First-principles data

[MACE-MPA-0+D3(BJ) (machine-learned potential)] Ga1 In1 S1 Te2 (Cm): formation energy = -0.37 eV per atom
[r2SCAN meta-GGA] Cu1 Zr4 (I4/mmm): formation energy = -0.06 eV per atom
[DFT (PBEsol)] CdZn3SeS3 (Amm2): formation energy = -0.71 eV per atom
[optB88-vdW] Nb1 S8 W3 (C2/m) (remark: doubtful: it includes the strain energy of another functional's geometry): formation energy = -0.82 eV per atom
[PET-OMat-S (machine-learned potential)] MnCrAl (P4/nmm): formation energy = -0.20 eV per atom
[DFT-LDA] InAlS2 (I4/mcm) (remark: doubtful: it includes the strain energy of another functional's geometry): formation energy = -0.92 eV per atom
[PET-OMat-S (machine-learned potential)] Al3 Hf2 Ti2 (P6/mmm): formation energy = -0.25 eV per atom
[DFT (PBEsol)] TaNi2B4 (Immm): formation energy = -0.49 eV per atom
[HSE06 hybrid DFT] La1 Nb1 O6 Sr2 (C2/m): formation energy = -3.16 eV per atom
[DFT (PBEsol)] yttrium indium oxide (Cm): formation energy = -2.58 eV per atom
[OFR2] Au1 Ba1 Ge2 In1 (I4mm): formation energy = -0.49 eV per atom
[MS-PBEl] LaSc2Ga2 (I4/mmm): formation energy = -0.53 eV per atom